monoclinic zirconium oxide (space group P2₁/c), complex of an O vacancy and a Nb atom occupying a Zr lattice site, charge -1, spin 1, on the O site with 4 Zr at a mean 2.21 Å, about C1 symmetry, nucleus: Zr with 7 O at 2.05 to 2.29 Å, 3.43 Å from the atom with the most spin by DD-PBE0 on HSE06 geometries (remark: hardly checked against measurements for such a metal; the isotropic part lacks core polarization) -> anisotropic component (A∥ − A_iso)/2 of the ⁹¹Zr hyperfine tensor 0.23 MHz
ordered Hf₀.₅Zr₀.₅O₂ (space group Pc), complex of a W atom occupying a Hf lattice site and a N atom occupying an O lattice site, polar orthorhombic phase, Hf and Zr in alternate (001) planes, charge -1, spin 1, on the O site with 2 Hf and 2 Zr at a mean 2.19 Å, about C1 symmetry, nucleus: Zr with 6 O at 2.07 to 2.27 Å and 1 N at 2.09 Å, 3.4 Å from the atom with the most spin by DD-PBE0 on HSE06 geometries (remark: hardly checked against measurements for such a metal; the isotropic part lacks core polarization) -> anisotropic component (A∥ − A_iso)/2 of the ⁹¹Zr hyperfine tensor 0.44 MHz